Simulation summary

In4Rh2Gd3 [P-62m] | r²SCAN | density: 9.12 g/cm³ | energy above competing phases: 63 meV/atom | cohesive energy: 4.27 eV/atom | states at Fermi level: 0.59 per eV per atom
NiCdTeO6 [P-31c] | r2SCAN+U | density: 6.25 g/cm³ | energy above competing phases: 24 meV/atom
MoTi2NaO6 [Cm] | r2SCAN+U | formation energy: -2.70 eV per atom
beta-Pb3(PO4)2 [R-3m] | HSE06 | computed least direct gap: 4.78 eV
Rb3CuSnO5 [P21/m] | r2SCAN+rVV10 | bulk modulus: 40 GPa
MgMnVSe3 [P3m1] | r2SCAN+rVV10 | magnetic moment: 0.00 μB per atom
Ba2BiTaN2 [P21/m], no spin | r2SCAN+rVV10 | computed band gap: 1.05 eV
Ti3Sb [Fm-3m] | PBE | formation energy: -0.21 eV per atom
rock-salt SiC, NSP calculation | r²SCAN | shear modulus: 256 GPa | Young's modulus: 584 GPa; vs observed: SiC (alpha, P63mc): shear modulus = 178 GPa (ceramic, 298 K, sintered, >98 wt% SiC, bulk density 3.14-3.18 g/cm3); SiC (phase not stated): Young's modulus = 470 GPa (293 K)
RuNaIF5 [P-1] | r2SCAN+rVV10 | magnetic moment: 0.00 μB per atom
RuFeLaSi2 [I-4m2] | r²SCAN | largest atomic moment: 2.42 μB | magnetisation: 0.04 T | size of the spin polarisation at Fermi level: 21 % | lead of parallel spins over the best other order: -39 meV per magnetic atom
LiPF6 [P42nm] | r²SCAN | density: 2.95 g/cm³ | energy above competing phases: 12 meV/atom | cohesive energy: 4.23 eV/atom; vs observed: LiPF6 (R-3): density = 2.84 g/cm³